DFT results

Nb2MoN3 [P-6m2] by GGA-PBEsol → unit cell dimension a 2.941 Å, lattice parameter c 16.39 Å, mass density 8.759 g cm⁻³, avg. NN distance r_NN 2.170 Å
Pb₃CdSeTe₃ [Pmmm], under uniaxial strain of -2.4% in the [010] direction by DFT-LDA (remark: doubtful) → strain energy 7.428 meV/atom
CoAuAl3 [P3m1] by DFT-LDA → volume per atom 14.7 A^3/atom
InAlGa2N3P [Pm] by r²SCAN → formation enthalpy -0.44 eV per atom
ordered Cd₀.₅Mg₀.₅S₀.₅Se₀.₅ [P3m1], +1% isotropic strain within the (112̄0) plane by GGA-PBE → CBM effective mass 0.17 m₀
SrSc₂B₂O₇ [R32] by r²SCAN → volume per atom 16.6 A^3/atom
orthorhombic perovskite KNbO₃ by GGA-PBE → static dielectric constant κ 332.8; vs observed: static permittivity 700 (293 K, approximate value)
Ca2AsH [P-6m2], at 6 GPa by r²SCAN → volume per atom 25.1 A^3/atom